First-principles data

Formula & System & Method & Remark & IIR per cell (E ⊥ surface) [km/mol] \\
\hline
(101)-oriented alpha-cristobalite SiO2 with 4.9 Q3 Si-OH surface sites per nm² & band of the O-H stretch of weakly hydrogen-bonded OH bonded to Si (the higher in wavenumber of 2 such; 2 modes per cell) at the reacting site before the step O-H* + Mo(NtBu)2(NMe2)2 → O-Mo(NtBu)2(NMe2)* + HNMe2, 1.6 nm² supercell & r²SCAN+rVV10 & not checked against measurements & 7.8 \\